Calculated properties

formula; system; method; remark; Bader charge of Br (ground state) [e]; Bader charge of Br (with the core hole, counting its charge) [e]; adsorbate's gain of Bader electrons with the core hole (which overstates the charge transfer)
bare anatase TiO2(101); Br atom (bonded to H, and to Ti of the surface) of intact adsorbed HBr, coverage 0.86 per nm²; r²SCAN on r²SCAN+rVV10 geometries; at best metastable, as a reacted form is lower; -0.14; 0.42; 0.11